* In$_{4}$NAs$_{2}$Sb (space group I-4, #82): r2SCAN meta-GGA (remark: without LO-TO splitting) highest zone-center phonon 459 cm-1
* RbAgSc2S4 (space group P-6m2): GGA-PBEsol formation energy -1.49 eV/atom
* CdSiP$_{2}$ (space group Pna2$_{1}$, #33): PET-MAD-S 1.6 (machine-learned potential) volume 21.3 Å³/atom
* ZnFe7N2 (space group I4/mmm): r2SCAN meta-GGA (remark: doubtful: two programs disagree under PBEsol) density 7.224 g/cm³, lattice constant a 5.296 Å, mean distance from the Zn site to its 2 nearest neighbours 2.107 Å